Q: What does r2SCAN+U give for monoclinic ordered CaW$_{0.5}$Mo$_{0.5}$O$_{3}$ [C2/m]?
A: The conduction-band effective mass 10° off the bc-plane normal is 0.64 mₑ, the b-axis electron effective mass is 1.3 mₑ and the conduction-band effective mass at 10° from the c axis is 1.5 mₑ.

Q: What does r2SCAN+rVV10 give for Zn2PdCl8 [C2/m]?
A: The b-axis electron effective mass is 16 mₑ, the electron mass 10° off the [101] direction is 18 mₑ and the electron mass 30° off the [10$\bar{1}$] direction is 25 mₑ.